When FeSi2 (space group Fm-3m) is calculated with WC (remark: without LO-TO splitting), the top optical phonon is 322 cm⁻¹.

We ran DFT (r2SCAN) on Cd2Hg2ZnSe5 (space group Cm) (+1.5% (001) biaxial strain) (remark: without LO-TO splitting) and found that its top optical phonon is 203 cm⁻¹.

When Mg5ScPd3Zn3 (space group Imm2) is calculated with DFT (r2SCAN) (remark: without LO-TO splitting), the top optical phonon is 290 cm⁻¹.

When YRhC2 (space group Amm2) is calculated with DFT (PBEsol) (remark: without LO-TO splitting), the top optical phonon is 1404 cm⁻¹.

We ran PET-MAD-S 1.6 (machine-learned potential) on antiperovskite Ca3AuN (+2.4% [001] uniaxial strain, lateral dimensions fixed) (remark: without LO-TO splitting) and found that its top optical phonon is 345 cm⁻¹.

We ran DFT (PBEsol) on AcAgOSe (space group P4/nmm) (remark: without LO-TO splitting) and found that its top optical phonon is 417 cm⁻¹.

When Mg3Y4Al (space group P4/mmm) is calculated with DFT (PBEsol) (remark: without LO-TO splitting), the top optical phonon is 234 cm⁻¹.

When bismuth oxyselenide (space group I4/mmm) is calculated with DFT (r2SCAN) (remark: without LO-TO splitting), the top optical phonon is 435 cm⁻¹.